WIrNi4 in F-43m, No. 216 | OFR2 (remark: doubtful: it includes the strain energy of another functional's geometry) | ΔH_f -0.10 eV per atom
Hf2NbC2N in Imm2 | DFT (r2SCAN) | unit-cell edge length a 3.229 Å | lattice parameter b 4.524 Å | lattice parameter c 9.703 Å | mass per unit volume 11.43 g/cm3 | ⟨d_NN⟩ 2.253 Å